DFT results

* non-crystalline Al₃O₃N, reaction Al-N + H2 → Al-H + H-N of one molecule with one Al-N bond, at one 1.85 Å bond picked as typical, with the attacked Al bonded to 2 O and 2 N, and the leaving N to 4 Al at angles of 85°, 107° and 125° to the bond, with the molecule beside it, before it reacts: r²SCAN+rVV10 (remark: a learned potential made the glass) distance from the attacked Al to the leaving N 1.87 Å, distance from the attacked Al to the molecule's attacking H 2.47 Å, distance from the molecule's attacking H to the transferred H 0.75 Å, distance from the leaving N to the transferred H 2.74 Å
* the reaction HCOOH* → HCOO* + H* on Ir(211) precovered with 1.6 (MeCp) per nm², 1.82 nm² cell: r²SCAN+rVV10//rev-vdW-DF2 (remark: not checked against measurements) reaction energy (each species adsorbed separately) -1.39 eV
* AlSb (F4̄3m, no. 216), primary knock-on aluminum atom, 144-atom simulation box at 0 K, individual trajectory at recoil energy 15.7 eV, 4 bonded Sb neighbours, impulse along [1 1 0.17] at 28° to the direction towards one of them, Al atom 4.3 Å forward along the recoil axis and 0.5 Å off it: r²SCAN molecular dynamics distance of the struck atom from its site (at 3.19 fs) 0.34 Å, distance of the struck atom from its site (at 5.37 fs) 0.56 Å, distance of the struck atom from its site (at 7.65 fs) 0.78 Å, distance of the struck atom from its site (at 11.5 fs) 1.11 Å, distance of the struck atom from its site (at 16.16 fs) 1.40 Å, distance of the struck atom from its site (at 24.92 fs) 1.88 Å
* α-cristobalite SiO₂(101) slab bearing 4.9 single silanols (≡Si-OH) per square nanometer of surface, band of the O-H stretch of OH bonded to Hf (the 2nd highest in wavenumber of 3 such; one mode per cell) at the reacting site after the step O-Hf(NEtMe)(OH)2* + H2O → O-Hf(OH)3* + HNEtMe (earlier: Hf(NEtMe)4 binds at O-H and loses NEtMe as HNEtMe, then H2O replaces the grafted group's NEtMe with OH, releasing HNEtMe (twice)), simulation cell of 1.6 nm²: PBEsol (remark: not checked against measurements; the product may have lower forms; rough, from few k-points) infrared intensity (per cell, summed over both in-plane directions) 140 km/mol
* the aqueous cleavage of the Si-Ge bond of SiH3-GeH3 (a cluster model of SiGe) by HF with H3O⁺, 3 further explicit waters, etchant at 1 mol/L, its parts already together, direct path with no adduct: PBE0-D3(BJ)/SMD//B3LYP-D4 (remark: this method missed its lab check; ωB97M-V's barriers for Ge and SiGe are far above those from measured etch rates) Gibbs energy barrier at 25 °C (largest rise from the reactants or any minimum reached first) 121.5 kJ/mol, log10 of the Eyring rate per bond in s⁻¹ (25 °C, 1 mol/L of preassociated etchant) -8.5
* wurtzite GaN (P6₃mc, no. 186), complex of a substitutional indium impurity at the gallium site and a substitutional manganese impurity at the gallium site, charge -1, spin 5/2, about Cs symmetry, nucleus: Ga with 4 N at 1.89 to 1.96 Å, 3.24 Å from the atom with the most spin, mean of 2 alike: PBEsol on HSE06 geometries quadrupole coupling eQVzz/h of ⁶⁹Ga -12.4 MHz, net spin on the atom (in its Voronoi cell) 0.015 electrons
* theta-Al2O3 (C2/m), Hf on Al's site next to interstitial H, charge +1, spin 1/2, on the Al site with 6 O at a mean 1.93 Å, about Cs symmetry, nucleus: O with 3 Al at 1.77 to 1.88 Å, 2.88 Å from the atom with the most spin: HSE06 (remark: this charge is never the stable one) isotropic ¹⁷O hyperfine coupling a -53.7 MHz, axial ¹⁷O hyperfine coupling b (A∥ = a + 2b) -6.02 MHz, quadrupole coupling eQVzz/h of ¹⁷O 3.39 MHz, field-gradient asymmetry η 0.17, net spin on the atom (in its Voronoi cell) 0.048 electrons, net s spin on the atom (in its PAW sphere) 0.006 electrons
* amorphous H₁₂Si₁₀₈ (a-Si:H, 10 at.% H), reaction Si-Si + CH3OH → Si-OCH3 + H-Si of one molecule with one Si-Si bond, attack on Si bonded to 4 Si at one representative 2.36 Å bond, displacing Si bonded to 4 Si at 88°, 102° and 111° to the breaking bond: PBE0-D3(BJ) on r²SCAN+rVV10 geometries (remark: a learned potential made the glass; the highest of 3 saddles) calculated gap of the cell at Γ (at the transition state) 2.10 eV
* wz-ZnO with a cation-site Be concentration of 8.33%, (0001) film, biaxial strain ε = -1%, one Zn₄₄Be₄O₄₈ quasirandom cell, lowest-lying unconstrained +P to −P path found, 48 f.u.: r²SCAN+rVV10 (remark: not checked against measurements) switching barrier 67.7 meV per formula unit
* Si₂H₆(ads) → SiH₃SiH₂(ads) + H(ads) on Ru(0001) at a F precoverage of 11.8 nm⁻², A = 1.02 nm²: RPBE//rev-vdW-DF2 (remark: it may split as it lands; the barrier may be too high, as the path starts above the reactants' lowest state; an earlier saddle may be higher) activation barrier from the adsorbed reactant 0.84 eV
* adsorbed Co(CO)₄ on Si-terminated CoSi₂(111) carrying 8.1 pre-adsorbed H per nm², A = 1.12 nm²: RPBE//rev-vdW-DF2 (remark: the same calculation in rev-vdW-DF2 missed its lab check on clean surfaces; the layer has a lower arrangement that the search missed) adsorption energy (negative if bound) -0.51 eV, change in adsorption energy from the clean surface (positive if weaker) 0.07 eV
* amorphous 3:2:1 indium-gallium-zinc oxide, Zn atom (bonded to 4 O; 3.39 Å from the defect) at an O vacancy holding one H (charge -1; as H on metal; the missing O was bonded to 2 In and 1 Ga; nearest metals In at 1.9 Å, In at 2.1 Å, Ga at 2.4 Å, Ga at 3.3 Å and Ga at 3.4 Å): r2SCAN (remark: not checked against measurements; a learned potential made the glass; it may ionize in a larger cell; metals trap two of the electrons, and in HSE06 such forms are almost never as stable as charge +1; without the cell's charged background, about 0.2 eV higher per unit of positive charge; with the core hole its sign may differ) initial-state Zn 1s binding-energy shift (relative to its element's mean in the defect-free film) 0.22 eV, initial-state Zn 1s binding-energy shift (relative to the same atom without the defect) 0.07 eV